According to rev-vdW-DF2, CH3N(CH)CH adsorbed on Ir(111) (remark: this method missed its lab check) has an E_f [CH4(g)/NH3(g)/H2(g) reference] of 2.36 eV.
At the r²SCAN level, single hydrogen atom at an oxygen vacancy site in amorphous In-Ga-Zn oxide, cation ratio In:Ga:Zn = 4:1:1 (mean over sites, E_F = E_CBM, vs. ½O2 and ½H2) (remark: a learned potential made the glass; not checked against measurements; some of its traps are shallow in r2SCAN, and may ionise in a larger cell) shows an energy of formation for charge state -1 of 5.24 eV.
According to r2SCAN+rVV10//rev-vdW-DF2, CNCO adsorbed on Ru(10-15) (remark: the same calculation in rev-vdW-DF2 missed its lab check) has a formation energy referenced to gas-phase CH4, NH3, H2O and H2 of 3.35 eV.
At the HSE06 (relaxed in HSE06) level, interstitial oxygen in amorphous gallium zinc oxide (Ga:Zn = 1:5) (site that forms a peroxide in charge state 0, with O–Zn bond lengths of 2.03 and 2.04 Å for one O and 1.90 and 2.16 Å for the other, E_F at the CBM, referenced to ½O2) (remark: a learned potential made the glass; not checked against measurements, and a related check on crystals missed; one site in one model) shows an energy of formation for charge state 0 of 0.91 eV, an energy of formation for charge state -1 of -0.42 eV and an energy of formation for charge state -2 of -1.87 eV.